{"formula": "one N atom replacing one O atom in amorphous In-Ga-Zn oxide (In:Ga:Zn atomic ratio 3:1:2)", "case": "average over sites", "xc": "HSE06 (relaxed in HSE06)", "remark": "a learned potential made the glass; not checked against measurements, and a related check on crystals missed; the sites that gave a value needn't be typical", "ΔE for filling V_O with ½N2 (q = 0 → -1, EF = E_CBM, negative if favorable) [eV]": 1.01, "ΔE for filling V_O with ½N2 (q = +2 → -1, EF = E_CBM, negative if favorable) [eV]": 0.98}
{"formula": "substitutional fluorine impurity (F_O) in an amorphous oxide of In and Zn in the atomic ratio 5:1", "case": "in place of an O atom that was bonded to two Zn (1.97, 2.01 Å) and two In (2.16, 2.18 Å)", "xc": "HSE06 (relaxed in HSE06)", "remark": "a learned potential made the glass; not checked against measurements; one site in one model", "ΔE for filling V_O with ½F2 (q = 0 → +1, EF = E_CBM, negative if favorable) [eV]": -5.39, "ΔE for filling V_O with ½F2 (q = +2 → +1, EF = E_CBM, negative if favorable) [eV]": -4.17}
{"formula": "substitutional fluorine impurity (F_O) in an amorphous oxide of In and Ga in the atomic ratio 1:5", "case": "O site, originally CN = 3 with r(O–Ga) = 1.85, 1.85, 1.89 Å", "xc": "HSE06 (relaxed in HSE06)", "remark": "a learned potential made the glass; not checked against measurements; one site in one model", "ΔE for filling V_O with ½F2 (q = 0 → +1, EF = E_CBM, negative if favorable) [eV]": -4.01, "ΔE for filling V_O with ½F2 (q = +2 → +1, EF = E_CBM, negative if favorable) [eV]": -4.78}
{"formula": "single F-for-O substitution in a low-density model of amorphous InGaZnO4 at 5.53 g/cm³", "case": "O site originally coordinated by Ga (1.81 Å), Zn (1.92 Å) and In (2.13 Å)", "xc": "HSE06", "remark": "a learned potential made the glass; not checked against measurements; one site in one model", "ΔE for filling V_O with ½F2 (q = 0 → +1, EF = E_CBM, negative if favorable) [eV]": -3.77, "ΔE for filling V_O with ½F2 (q = +2 → +1, EF = E_CBM, negative if favorable) [eV]": -4.97}
{"formula": "substitutional fluorine impurity (F_O) in an amorphous oxide of In and Ga in the atomic ratio 3:1", "case": "O site, originally CN = 3 with r(O–In) = 2.06, 2.07, 2.10 Å", "xc": "HSE06 (relaxed in HSE06)", "remark": "a learned potential made the glass; not checked against measurements; one site in one model", "ΔE for filling V_O with ½F2 (q = +2 → +1, EF = E_CBM, negative if favorable) [eV]": -4.03}
{"formula": "one Cl atom replacing one O atom in amorphous In-Ga-Zn oxide (In:Ga:Zn atomic ratio 1:1:4)", "case": "in place of an O atom that was bonded to two Zn (1.97, 1.97 Å) and two In (2.08, 2.48 Å)", "xc": "HSE06", "remark": "a learned potential made the glass; not checked against measurements; one site in one model; includes a lasting rearrangement of the glass", "ΔE for filling V_O with ½Cl2 (q = 0 → +1, EF = E_CBM, negative if favorable) [eV]": -1.76, "ΔE for filling V_O with ½Cl2 (q = +2 → +1, EF = E_CBM, negative if favorable) [eV]": -2.09}
{"formula": "F on O's site in amorphous Ga-Zn oxide (Ga:Zn = 1:1)", "case": "at an O site originally bonded to Ga at 1.79 Å, Zn at 1.90 Å, Zn at 1.95 Å", "xc": "HSE06 (relaxed in HSE06)", "remark": "a learned potential made the glass; not checked against measurements; one site in one model", "ΔE for filling V_O with ½F2 (q = 0 → +1, EF = E_CBM, negative if favorable) [eV]": -3.75, "ΔE for filling V_O with ½F2 (q = +2 → +1, EF = E_CBM, negative if favorable) [eV]": -5.59}
{"formula": "N on O's site in amorphous In-Ga-Zn oxide (In:Ga:Zn = 4:2:3)", "case": "mean over sites", "xc": "HSE06 (relaxed in HSE06)", "remark": "a learned potential made the glass; not checked against measurements, and a related check on crystals missed", "ΔE for filling V_O with ½N2 (q = 0 → -1, EF = E_CBM, negative if favorable) [eV]": 0.44}